Simulation summary

DFT (r2SCAN) run on InGaZnO4 (R3m), Nb substituting for Zn, 1 in 4 finished: ΔE_sub = 0.82 eV